| Crystal | Space group | Case | Theory | Result | experiment |
|---|---|---|---|---|---|
| orthorhombic MoTi | Cmmm, orthorhombic | strained +1.12% in shear between [100] and [010] | PET-OMAD-S (machine-learned potential) | lowest ω_opt(Γ) (< 0 if imaginary) 177.0 1/cm | - |
| CoAl2 | P-3m1 | - | rVV10 | lowest ω_opt(Γ) (< 0 if imaginary) 168.3 1/cm | - |
| trigonal SnPbNSb | P3m1, trigonal | - | PET-OMat-S (machine-learned potential) | lowest ω_opt(Γ) (< 0 if imaginary) 19.27 1/cm | - |
| rhombohedral ordered Sn0.25Si0.75 | R3m, rhombohedral | - | PBE | lowest ω_opt(Γ) (< 0 if imaginary) 77.00 1/cm | - |
| orthorhombic TiSi2C2Sn | Imm2, orthorhombic | - | MACE-MPA-0 (machine-learned potential) | lowest ω_opt(Γ) (< 0 if imaginary) 68.13 1/cm | - |
| tetragonal TiBaO3 | P4mm, tetragonal | - | PBE | lowest ω_opt(Γ) (< 0 if imaginary) -127.1 1/cm; direction-averaged optical dielectric constant 5.905; orientationally averaged refractive index in the long-wavelength limit 2.430; birefringence Δn (n_e − n_o) -0.205 | electronic permittivity = 5.8 (from n squared), refractive index = 2.4 (average), size of the birefringence = 0.097 (single crystal, at 450 nm) |
| trigonal CGeSi4 | P3m1, trigonal | - | PET-MAD-S 1.6 (machine-learned potential) | lowest ω_opt(Γ) (< 0 if imaginary) 94.11 1/cm | - |
| orthorhombic LiHS | Ama2, orthorhombic | - | r2SCAN | lowest ω_opt(Γ) (< 0 if imaginary) 135.4 1/cm; direction-averaged optical dielectric constant 2.977; orientationally averaged refractive index in the long-wavelength limit 1.725 | - |
| cubic K3PCl6 | Fm-3m, cubic | - | PBEsol | lowest ω_opt(Γ) (< 0 if imaginary) -64.90 1/cm | - |
| beta-MoSi2 | - | +2% biaxial strain parallel to (0001) | PET-OMat-S (machine-learned potential) | lowest ω_opt(Γ) (< 0 if imaginary) 175.0 1/cm | - |
| trigonal Se | P3121 | +3% biaxial strain in the (0001) plane | rVV10 | lowest ω_opt(Γ) (< 0 if imaginary) 105.7 1/cm | - |
| hexagonal SnIn | P6_3/mmc, hexagonal | +0.5% biaxial strain parallel to (11-20) | MACE-MPA-0 (machine-learned potential) | lowest ω_opt(Γ) (< 0 if imaginary) 61.46 1/cm | - |
| Zn8S2Se3Te3 | Pmm2 | - | SevenNet-0 (machine-learned potential) | lowest ω_opt(Γ) (< 0 if imaginary) -102.3 1/cm | - |
| GaSe | - | sheet, -1.5% uniaxial strain in its plane, at right angles to a shortest lattice vector | PBE | lowest ω_opt(Γ) (< 0 if imaginary) 53.93 1/cm | - |
| rhombohedral NbSiC2 | R3m, rhombohedral | - | PET-OMat-S (machine-learned potential) | lowest ω_opt(Γ) (< 0 if imaginary) 150.1 1/cm | - |
| rhombohedral Sb | - | -1% biaxial strain parallel to (0001) | PBE | lowest ω_opt(Γ) (< 0 if imaginary) 110.8 1/cm | - |